Simulation summary

With r²SCAN, we obtain for an O atom (bonded to 1 In, 1 Ga and 2 Zn; 3.50 Å from the defect) at an O vacancy holding one H (charge -1; as H on metal; the missing O was bonded to 1 In, 1 Ga and 1 Zn; nearest metals Ga at 1.4 Å, In at 1.7 Å, Zn at 2.2 Å, Zn at 3.3 Å and In at 3.5 Å) in a-InGaZnO4 (remark: such values missed their lab check; a learned potential made the glass; metals trap two of the electrons, and in HSE06 such forms are almost never as stable as charge +1) a ¹⁷O quadrupolar coupling constant C_Q of 2.36 MHz and an EFG tensor asymmetry of 0.10.